Task: estimate the RPBE on r2SCAN geometries result for substitutional V on the Al sublattice at an anti-phase boundary on (112) in AlNi (Pm3̄m, no. 221) (fault vector 1/2[111̄]) (remark: not checked against measurements; the guest's magnetic state differs between sites).
Answer: segregation energy (on the site nearest the fault plane, negative if bound) -0.276 eV

Q: What does rev-vdW-DF2 give for a single I_Sc defect 2.6 Å beneath the Sc-terminated ScSi(010) surface (axes labelled so that c < a < b) (remark: this method missed its lab check on pure metals; reference state: run without spin, though it may be magnetic; reference state: metastable, as a structure with a displaced host atom lies lower)?
A: The segregation energy (from the like site 4.8 Å deep, negative if this site is favored) is -0.02 eV.

Task: estimate the r2SCAN (VASP) result for Hf replacing Au at the coherent twin interface with (111) twin plane in Au (Fm3̄m, no. 225) (remark: not checked against measurements).
Answer: segregation energy (on the site nearest the fault plane, negative if bound) 0.040 eV and segregation energy (on the lowest site near the fault, negative if bound) -0.008 eV

Q: What does PBEsol on r2SCAN geometries give for Al on Ti's site at the top of the slip by 1/3[-12-10] on (10-10) in Ti (P63/mmc) (remark: not checked against measurements)?
A: The segregation energy (on the site nearest the fault plane, negative if bound) is 0.224 eV and the segregation energy (on the lowest site near the fault, negative if bound) is -0.013 eV.